{"formula": "second transition state for In–As bond cleavage in In(OH)2(H2O)-AsH2 (InAs cluster model) by HF in aqueous solution", "case": "2 further explicit waters, etchant at 1 mol/L, a path on which the metal first binds the new group; at this point: 2 H transfers", "xc": "ωB97M-V/SMD//B3LYP-D4", "WBI(In–As_leaving)": 0.77, "IAO atomic charge at the In centre [e]": 1.44, "IAO charge on the leaving As [e]": 0.09}